DFT results

According to PBE, Si-site Bi (next to 2 Ge, 1 Pb and 1 Si) in PbSi3Ge4 (space group Pm, #6) (8.33% Bi doping) has a calculated electronic gap between occupied and empty levels of 0.000 eV.
At the PBEsol level, N-site S (site 4 of 4) in YSc6N7 (space group C2/m, #12) (14.3% S doping) shows a calculated electronic gap between occupied and empty levels of 0.000 eV.
At the PW91 level, a neutral P vacancy (next to 6 Ag and 3 Ca) in Ca3Ag3AsP2 (space group P3, #143) (27-atom supercell) shows a calculated electronic gap between occupied and empty levels of 0.000 eV.
At the HSE06 level, a neutral Al vacancy (6-fold site) in YSc2Al3N6 (space group Cm, #8) (24-atom supercell) shows a calculated electronic gap between occupied and empty levels of 1.410 eV, a total spin moment ms of the cell of 1 Bohr magnetons and a highest spin magnetic moment among all atomic sites of 0.261 Bohr magnetons.